Simulation summary

- Zr4NiGe in I422, Sb substituting for Ge, 1 in 4: r2SCAN density of states within about 0.4 eV of the Fermi level 1.062 states/eV per atom
- rhombohedral CsInF3 in R-3: r2SCAN density 4.893 g/cm³, mean distance to the nearest neighbour 2.361 Å, lattice constant a 6.656 Å, lattice constant c 16.17 Å, mean distance from Cs to its 6 nearest neighbours 3.241 Å
- rhombohedral Ti3N in R-3c: PBEsol density of states within about 0.4 eV of the Fermi level 0.800 states/eV per atom
- D022 MoNi3, (100)-oriented surface, 5.3 Å thin film: r2SCAN work function 4.73 eV
- PtTa2S4Se2, substitutional chlorine impurity at the selenium site in a sheet, site fraction 1/10: r2SCAN lattice constant a 3.339 Å, lattice constant b 18.47 Å, height between the outermost atoms 3.532 Å, mean distance from the doped site to its 3 nearest neighbours 2.567 Å, change in area per atom -0.002 %
- orthorhombic AgSn5 in Cmmm: PBEsol (remark: doubtful: it relaxed to a cell whose proportions differ from the given one's by over 8%) density of states within about 0.2 eV of the Fermi level 0.490 states/eV per atom
- monoclinic ScHf3Te8 in C2/m: optB88-vdW calculated band gap 0.00 eV
- tetragonal ScTiAl6 in P4/mmm, neutral aluminum vacancy (next to 8 Al, 2 Sc and 2 Ti), calculated in a cell of 32 atoms: r2SCAN density of states within about 0.4 eV of the Fermi level 0.352 states/eV per atom
- tetragonal MgZr5Zn4 in P4/mmm, (101)-oriented surface, 6.5 Å thin film: PBEsol density of states within about 0.2 eV of the Fermi level 1.007 states/eV per atom
- cubic NaO3Cl: TASK calculated smallest direct gap 7.196 eV
- tetragonal ZrNi2Si2 in I4/mmm, substitutional manganese impurity at the nickel site, site fraction 1/10: HSE06 substitution energy 2.32 eV
- monoclinic Pd2Au16In9 in Cm, far configuration: r2SCAN shortest distance between the two Pd atoms 4.619 Å
- orthorhombic MnFe2Ni3 in Amm2, (010)-oriented surface, 3.4 Å thin film: r2SCAN work function 4.30 eV
- monoclinic Ba2Au6AgZn in C2/m: PBEsol shortest distance between two atoms 2.491 Å
- monoclinic Zr2FeSi2 in C2/m, (010)-oriented surface, 3.9 Å thin film: PBEsol+DMFT largest lasting moment of a d shell in the paramagnet 0.474 μB, largest instantaneous moment of a d shell 1.829 μB, mass enhancement of the quasiparticles 1.184
- RuPt in C2/m, Zn substituting for Pt, 1 in 18: PBEsol substitution energy -0.65 eV
- monoclinic Rb3KAu2Sb2 in Pm, substitutional strontium impurity at the rubidium site (site 1 of 3), site fraction 1/12: r2SCAN (remark: doubtful) substitution energy 0.38 eV
- orthorhombic TiHfCN in Pmm2, substitutional bismuth impurity at the titanium site (next to 2 C and 4 N), site fraction 1/8: r2SCAN lattice constant a 3.195 Å, lattice constant b 4.486 Å, lattice constant c 6.403 Å, mean distance from the doped site to its 6 nearest neighbours 2.407 Å, change in volume per atom 3.774 %
- VSe in Cmcm, Mo substituting for V, 1 in 16: HSE12 (remark: doubtful) calculated widest gap near the Fermi level 1.829 eV
- GaAl3N2P2 in P3m1, (11-20) surface, 7.0 Å film: HISS (remark: doubtful: it includes the strain energy of another functional's geometry) surface energy 0.53 J/m²
- InSb2Se in R3m: LDA density of states within about 0.2 eV of the Fermi level 0.410 states/eV per atom, mean Fermi velocity 6.015 10⁵ m/s
- La2PdAgGe2 in P-6m2, neutral N interstitial, 24-atom cell, from the pure elements: PET-MAD-S 1.6 (machine-learned potential) defect formation energy -0.64 eV
- tetragonal Y3Fe4Ga4 in I-42m: HSE06 (remark: doubtful: the run may have ended in a false, metastable or unconverged electronic or spin state) density of states within about 0.4 eV of the Fermi level 0.464 states/eV per atom, spin polarisation near the Fermi level -31.10 %, largest spin moment on one atom 2.997 μB
- monoclinic Hf3Nb4C2N5 in Cm, neutral hafnium vacancy (site 2 of 3), relative to the pure elements, supercell of 42 atoms: HSE06 (remark: doubtful: it includes the strain energy of another functional's geometry) defect formation energy 3.32 eV